DFT results

## KAgC2 (P42/mmc)
rMS-RPBEl results
directional harmonic mean hole mass ⟨1/m$_{h}$*⟩⁻¹: 2.402 mₑ

## rhombohedral Cr$_{3}$C$_{2}$ (R-3c)
HSE results
calculated energy band gap: 0.00 eV
experimental value: Cr3C2 (Pnma): band gap 0 eV (metallic, no gap)

## monoclinic BeMg2TeSeS (Cm)
AM05 results
electron band mass: 0.25 mₑ

## trigonal TaNbW$_{2}$Co$_{12}$ (P3m1), neutral Vac$_\text{W}$ center (site 2 of 2), 48-site supercell, all Δμ = 0 relative to the elemental phases
r²SCAN results
remark: doubtful: the cells may be in different spin or electronic states, so their differences needn't come from the stated change
formation energy E$_{f}$: 1.55 eV

## sanguite (KCuCl$_{3}$), (001) surface, 8.6-Å-thick slab
vdW-DF2 results
remark: not the ground state
vacuum work function: 6.16 eV

## (001) cubic CdO surface (Pm-3n), 11.4-Å-thick slab
HSE results
specific surface energy: 0.88 J/m^2
experimental value: CdO (Fm-3m): mean surface energy 0.5 J/m² (rough surface enthalpy from heat of dissolution of powder, heat of solution calorimetry)

## MgYAl (P31m), Ge substituting for Al (next to 3 Mg and 6 Y), 1 in 9
SCAN+rVV10 results
density of states within about 0.4 eV of the Fermi energy: 0.390 states/eV per atom

## monoclinic Sn$_{2}$Si$_{3}$Ge$_{2}$C (Pm)
N12 results
mean atomic volume: 20.7 Å³/atom

## monoclinic Y$_{5}$S$_{6}$ (C2/m), neutral Vac$_\text{Y}$ center (site 3 of 3), 33-atom supercell
r²SCAN results
avg. 1NN radial relaxation around the defect (+ outward, − inward): 0.067 Å
maximum host-atom displacement Δr$_{max}$: 0.095 Å

## (101) tetragonal Nb$_{2}$Si surface (I4/mcm), 7.8-Å-thick slab
r²SCAN results
specific surface energy: 2.50 J/m^2

## beta-Mn-type Mo$_{3}$Al$_{2}$C, Cd$_\text{Al}$ center, on 1 of 8 sublattice sites
r²SCAN results
substitution energy E$_{sub}$: 1.05 eV

## CaO$_{2}$, (001)-cut slab, about 14 Å thick, with barium in place of the outermost calcium
r²SCAN results
valence band maximum below the vacuum level: 1.25 eV

## orthorhombic ordered GaP$_{0.6}$As$_{0.4}$ (Imm2)
rSCAN results
remark: doubtful
electron band mass: 0.10 mₑ

## (100) tetragonal Li$_{2}$BaGeO$_{4}$ surface (I-42m), 10.8-Å-thick slab
HISS+SOC results
E$_{vac}$ − E$_{CBM}$: 2.18 eV

## Pt$_{2}$Pd$_{2}$Sn, (100)-cut slab, ~9 Å thick ({100} of the parent tetragonal lattice), outermost Pd replaced by Co
BEEF-vdW results
magnetic moment per atom: 0.30 μB/atom

## Hf2Ni4ZnIn (P-3m1), (10-10) surface, 3.6 Å film
r²SCAN results
vacuum work function: 3.81 eV

## orthorhombic Mg$_{3}$HgTe$_{2}$Se$_{2}$ (Cmm2)
MS2 results
remark: doubtful: it includes the strain energy of another functional's geometry
enthalpy of formation: -0.90 eV/atom

## Hf2CuIn (I4/mmm)
GGA-PBEsol results
enthalpy of formation: -0.19 eV/atom

## In8SeS7 (Pm), Cl substituting for S (site 4 of 7), 1 in 14
r²SCAN results
calculated max. energy gap near E$_{F}$: 0.894 eV
calculated occupied-unoccupied gap: 0.000 eV

## tetragonal ordered HgS$_{0.5}$Se$_{0.5}$ (I-42d)
TM results
enthalpy of formation: -0.12 eV/atom

## Sc6Sn2Ge (P31m)
HSE results
density of states within about 0.4 eV of the Fermi energy: 0.824 states/eV per atom

## monoclinic CdGa$_{2}$SnO$_{6}$ (C2/c)
HSE results
calculated energy band gap: 3.31 eV

## (11-20) hexagonal Sc$_{4}$SnBiN$_{2}$ surface (P-6m2), 8.3-Å-thick slab
HSE12s results
calculated energy band gap: 0.00 eV

## cubic LaRhSi (P2$_{1}$3)
rMS-RPBEl results
remark: doubtful: it includes the strain energy of another functional's geometry
enthalpy of formation: -0.94 eV/atom

## rhombohedral Ba$_{2}$Pt (R-3m)
GGA-PBEsol results
mean atomic volume: 42.5 Å³/atom

## rhombohedral La$_{3}$Y$_{2}$ (R-3m)
PET-OMAD-S (machine-learned potential) results
mean atomic volume: 32.7 Å³/atom

## tetragonal Sr$_{3}$Ni$_{4}$Sb$_{4}$ (I-42m), neutral Sb$_\text{Ni}$ center, 33-atom supercell
HISS results
density of states within about 0.4 eV of the Fermi energy: 0.387 states/eV per atom

## (100) tetragonal Ni$_{3}$B surface (I-4), 8.3-Å-thick slab
HSE results
remark: doubtful: it includes the strain energy of another functional's geometry
specific surface energy: 2.26 J/m^2

## monoclinic CrMnSe$_{4}$ (P2/m)
LDA results
remark: doubtful: it includes the strain energy of another functional's geometry
enthalpy of formation: -0.38 eV/atom

## BaCrSeO6 (C2), neutral O interstitial, 27-atom cell
r²SCAN results
net spin magnetization integrated over the cell: 6 μB
largest atomic spin magnetic moment: 2.069 μB

## tetragonal PtPdAgGa (P4mm), Pb$_\text{Ga}$ center, on 1 of 8 sublattice sites
mBEEF results
density of states within about 0.4 eV of the Fermi energy: 0.277 states/eV per atom

## orthorhombic Ca$_{2}$SiTe$_{2}$Se$_{2}$ (Cmmm)
r²SCAN results
Θ$_{D}$ (elastic): 243.9 K